Computed values

palladium in fcc copper at the (111)/(-1-15)[1-10] asymmetric tilt boundary (Σ = 9), substitutional at the most compressed Cu site, one solute per 1.00 nm²
functional: DFT (r2SCAN)
remark: this method missed its lab check
segregation energy from a substitutional site in bulk Cu (negative if bound): 0.22 eV